DFT results

DFT (PBEsol) gives Pb3Sn2S2Te3 (Cm) an E_form of -0.40 eV per atom.
rev-vdW-DF2 gives LaPdSn (Pnma) (remark: doubtful: it includes the strain energy of another functional's geometry) an E_form of -0.85 eV per atom.
HSE06 hybrid DFT predicts that rhombohedral Ta3V3Rh2 (R32, No. 155) (remark: doubtful: it includes the strain energy of another functional's geometry) has an E_form of -0.42 eV per atom.
DFT (PBEsol) predicts that rhombohedral CdHg2Zn2Se5 (R3m, No. 160) has an E_form of -0.44 eV per atom.
r2SCAN meta-GGA predicts that tetragonal Mg3TiNi4 (P4/mmm, No. 123) has an E_form of -0.19 eV per atom.
optPBE-vdW gives monoclinic Ca2MnBr6 (C2/m, No. 12) (remark: doubtful: it includes the strain energy of another functional's geometry) an E_form of -1.93 eV per atom.
r2SCAN meta-GGA predicts that Ca4Mg2Co3Rh (C2) has an E_form of 0.05 eV per atom.
HSE06 hybrid DFT gives tetragonal BeHg4S5 (I-4, No. 82) an E_form of -0.38 eV per atom.
PET-OMAD-S (machine-learned potential) gives monoclinic Cd3Zn3S2Te4 (Pm, No. 6) an E_form of -0.45 eV per atom.
HSE06 hybrid DFT gives rhombohedral Cd3PbTa4O14 (R-3m, No. 166) an E_form of -2.37 eV per atom.
DFT-LDA gives orthorhombic HfTi2SiO8 (Cmm2, No. 35) (remark: doubtful: it includes the strain energy of another functional's geometry) an E_form of -3.40 eV per atom.
DFT (PBEsol) predicts that hexagonal ThCd2 (P6/mmm, No. 191) has an E_form of -0.20 eV per atom.
HSE06 hybrid DFT predicts that monoclinic Sc4BBr3Cl2 (C2/m, No. 12) (remark: doubtful: it includes the strain energy of another functional's geometry) has an E_form of -1.65 eV per atom.
As measured, CuSe2 (phase not stated) has a formation enthalpy of -10.3 kcal/mol, or -0.149 eV/atom (298 K). HSE06 hybrid DFT gives hexagonal CuSe2 (P63/mmc, No. 194) (remark: doubtful: it includes the strain energy of another functional's geometry) an E_form of -0.06 eV per atom.
vdW-DF3-opt1 predicts that L12 TiIr3 (Pm-3m, No. 221) (remark: doubtful: it includes the strain energy of another functional's geometry) has an E_form of -0.74 eV per atom.
DFT (PBEsol) gives orthorhombic Ag2SnSTe2 (Cmc21, No. 36) an E_form of -0.11 eV per atom.
PET-OMat-S (machine-learned potential) gives tetragonal CoPt2 (I4/mmm, No. 139) an E_form of -0.11 eV per atom.
HSE06 hybrid DFT predicts that cubic YbNi2Sn (Pm-3m, No. 221) has an E_form of -0.15 eV per atom.
PET-MAD-S 1.6 (machine-learned potential) predicts that monoclinic Ag2PbBr4 (C2/m, No. 12) has an E_form of -0.81 eV per atom.
LAK gives tetragonal Ni6CuAgAl4 (I4/mmm, No. 139) (remark: doubtful: it includes the strain energy of another functional's geometry) an E_form of -0.33 eV per atom.
rev-vdW-DF2 predicts that tetragonal LaCuIrGe2 (I-4m2, No. 119) (remark: doubtful: it includes the strain energy of another functional's geometry) has an E_form of -0.51 eV per atom.
DFT (PBEsol) gives Nb2AsP (Cm) an E_form of -0.92 eV per atom.
MACE-MPA-0 (machine-learned potential) gives tetragonal Ti2Ge (P4/nmm, No. 129) an E_form of -0.61 eV per atom.
r²SCAN+rVV10 predicts that orthorhombic LuNiAl2 (Cmcm, No. 63) has an E_form of -0.69 eV per atom.